Computed values

r2SCAN predicts that the (210) surface of Pt3Ge2 in Pnma has an E_surf of 0.82 J/m².

r2SCAN predicts that Ir2RuW in Cmcm, No. 63 has a mean atomic volume of 14.3 Å^3/atom.

r2SCAN gives ZrMg3B6O14 in Cm, No. 8 a modulus of rigidity of 121 GPa and a modulus of elasticity of 305 GPa.

DD-RSH-CAM predicts that BeP2O6 (beryllium polyphosphate) in I-42d, No. 122 has a computed bandgap of 11.48 eV.

r2SCAN predicts that a (101)-oriented CuYS2 surface in Pnma, No. 62 has a valence band maximum below the vacuum level of 5.04 eV.

r²SCAN+U gives Ru2VO5 in Pmn21 (remark: the magnetic order is undecided) a largest atomic magnetic moment of 0.91 μ_B, a magnetization of 0.18 T and an abs((N_↑ − N_↓)/(N_↑ + N_↓)) at EF of 7 %.

vdW-DF-cx predicts that Co2Nb in Immm, No. 71 has a volumetric mass density of 9.25 g/cm^3, an energy above the convex hull of competing phases of 184 meV per atom and a density of states at the Fermi energy of 1.37 per eV per atom.

r2SCAN predicts that WGaMg2N4 in P-1, No. 2 (NM calculation) has a mean atomic volume of 10.0 Å^3/atom.

derived from the RPA on the volume (on r²SCAN's orbitals) predicts that YLa3O6 in C2/m, No. 12 has a RPA mass density of 6.30 g/cm^3.

r²SCAN+U gives IrTi2O6 in P21/c, No. 14 a mean atomic volume of 10.4 Å^3/atom.

r2SCAN gives InPaO4 in C2/c a formation enthalpy of -3.01 eV/atom.

r2SCAN gives Pt2WO5 in Pm a formation enthalpy of -1.32 eV/atom.

HSE06 gives BaSm2Mn2Sb4 in I-42d (remark: 4f levels left out) a computed bandgap of 0.31 eV.

r2SCAN predicts that Tb2Pt3Cr3Te6 in P-3m1 (remark: 4f moments left out; the magnetic order is undecided) has a magnetization M of 0.33 Bohr magnetons per atom.

r²SCAN+rVV10 gives AuScTe3 in R-3m a magnetization M of 0.00 Bohr magnetons per atom.

r²SCAN+rVV10 gives Ga2SiTe5 in P43 a computed smallest direct gap of 1.54 eV.

r²SCAN+U+rVV10 gives MnHgGeO4 in Pnma, No. 62 a largest atomic magnetic moment of 4.19 μ_B, a magnetization of 0.00 T and an energy of the lowest non-ferromagnetic order relative to the ferromagnetic state of -8.8 meV per magnetic atom.

PBEsol+DMFT at 600 K with a fixed double counting, paramagnetic gives VNbN2 in P63/mmc, No. 194 (double counting: fixed, bands: pbesol, kelvin: 600) a charge gap of the paramagnetic DMFT solution of 0.0 eV, a m*/m_band (DMFT) of 1.84, a Sommerfeld constant per formula unit calculated within DMFT of 8.9 mJ/(mol K²), a largest dynamically screened local magnetic moment along a single axis in the paramagnetic phase (DMFT) of 0.81 μ_B and a largest instantaneous local magnetic moment along one axis from DMFT of 1.93 μ_B.

r²SCAN+rVV10 gives Ti2S3 (dititanium trisulfide) in P21/m, No. 11 a magnetization M of 0.00 Bohr magnetons per atom.

r²SCAN+rVV10 predicts that BiAl2Sb in P2, No. 3 has a volumetric mass density of 5.78 g/cm^3, an energy above the convex hull of competing phases of 85 meV per atom, an atomization energy per atom of 3.24 eV/atom and a density of states at the Fermi energy of 0.18 per eV per atom.

r²SCAN+rVV10 gives HfNiS3 in Cmcm, No. 63 a mean atomic volume of 19.5 Å^3/atom.

r²SCAN+U predicts that InMoO3 in R3c (remark: the magnetic order is undecided) has a largest atomic magnetic moment of 1.82 μ_B, a magnetization of 0.56 T and an energy of the lowest non-ferromagnetic order relative to the ferromagnetic state of 0.0 meV per magnetic atom.

HSE06 gives Rb3S2F in P4/mmm, No. 123 a computed smallest direct gap of 2.37 eV and a computed fundamental gap including spin–orbit effects of 2.35 eV.

r²SCAN+U+rVV10 gives Mn4CsNCl6 in Pm, No. 6 a formation enthalpy of -1.49 eV/atom.